Cl on O's site in alpha-Ga2O3 (space group R-3c) (charge +1, no free-carrier scattering, 1e20 defects/cm³, averaged over directions) was studied in r2SCAN + T-matrix and Boltzmann transport (remark: this method missed its lab check on dopants that give free carriers; the defect's scattering is probably a little low), where its lattice thermal conductivity at 200 K equals 24.1 W/(m K), its lattice thermal conductivity at 400 K equals 10.9 W/(m K) and its lattice thermal conductivity at 600 K equals 7.23 W/(m K).
Mg on C's site in 3C-SiC (space group F-43m) (neutral, Mg relaxed off the site, like an interstitial beside a vacancy, 1e20 defects/cm³) was studied in HSE06 (partly with r2SCAN force constants) + T-matrix and Boltzmann transport (remark: the same calculation in r2SCAN missed its lab check; may not be converged in the phonon mesh; from a small supercell, whose images affect the defect strongly), where its lattice thermal conductivity at 200 K equals 264 W/(m K), its lattice thermal conductivity at 400 K equals 147 W/(m K) and its lattice thermal conductivity at 600 K equals 108 W/(m K).
The point defect Ge_Te in sphalerite zinc telluride (net charge -2 per defect, number density 1 x 10^20/cm^3, scattering by free charge carriers excluded) was studied in r2SCAN + T-matrix and Boltzmann transport (remark: this method missed its lab check on dopants that give free carriers; the defect's scattering is probably a little low; the change in the bonds probably reaches beyond the atoms calculated), where its lattice thermal conductivity at 200 K equals 22.3 W/(m K), its lattice thermal conductivity at 400 K equals 11.1 W/(m K) and its lattice thermal conductivity at 600 K equals 7.00 W/(m K).
Interstitial Mg in BN (space group F-43m) (neutral, 1e20 defects/cm³) was studied in PBEsol (partly with r2SCAN force constants) + T-matrix and Boltzmann transport (remark: the same calculation in r2SCAN missed its lab check; from a small supercell, whose images affect the defect strongly), where its lattice thermal conductivity at 200 K equals 455 W/(m K), its lattice thermal conductivity at 400 K equals 221 W/(m K) and its lattice thermal conductivity at 600 K equals 190 W/(m K).
Within PBEsol (partly with r2SCAN force constants) + T-matrix and Boltzmann transport, the point defect Fe_i in α-gallium(III) nitride (q = +3, S = 5/2, n_def = 1×10²⁰ cm⁻³, without phonon–carrier scattering, orientational average) (remark: the same calculation in r2SCAN missed its lab check on dopants that give free carriers; the defect's scattering is probably a little low; leaves out scattering by the defect's spin or reorientation) is found to have a lattice thermal conductivity at 200 K of 145 W/(m K), a lattice thermal conductivity at 400 K of 73.4 W/(m K) and a lattice thermal conductivity at 600 K of 52.1 W/(m K).
The point defect Sr_In in indium gallium zinc oxide (ZnInGaO4) (space group No. 160) (ordered host, defect charge -1, defect density 1E20/cm³, carrier scattering of phonons omitted, direction-averaged) was studied in PBEsol (partly with r2SCAN force constants) + T-matrix and Boltzmann transport (remark: the same calculation in r2SCAN missed its lab check on dopants that give free carriers; the defect's scattering is probably a little low; the real, disordered material conducts heat much less well), where its lattice thermal conductivity at 200 K equals 35.9 W/(m K), its lattice thermal conductivity at 400 K equals 15.1 W/(m K) and its lattice thermal conductivity at 600 K equals 9.65 W/(m K).
The point defect Bi_C in carbon (C) (space group No. 227) (charge 0, 1 unpaired e⁻, defect conc. 1E20/cm³) was studied in PBEsol (partly with r2SCAN force constants) + T-matrix and Boltzmann transport (remark: the same calculation in r2SCAN missed its lab check; leaves out scattering by the defect's spin or reorientation; from a small supercell, whose images affect the defect strongly), where its lattice thermal conductivity at 200 K equals 385 W/(m K), its lattice thermal conductivity at 400 K equals 381 W/(m K) and its lattice thermal conductivity at 600 K equals 359 W/(m K).
The point defect Ir_Ga in zinc-blende gallium(III) arsenide (space group No. 216) (charge state +1, 1 unpaired electron, free-carrier scattering neglected, defect concentration 1 × 10²⁰ cm⁻³) was studied in PBEsol (partly with r2SCAN force constants) + T-matrix and Boltzmann transport (remark: the same calculation in r2SCAN missed its lab check on dopants that give free carriers; the defect's scattering is probably a little low; leaves out scattering by the defect's spin or reorientation; rough, as its electronic state depends on the k-points), where its lattice thermal conductivity at 200 K equals 19.5 W/(m K), its lattice thermal conductivity at 400 K equals 12.0 W/(m K) and its lattice thermal conductivity at 600 K equals 8.72 W/(m K).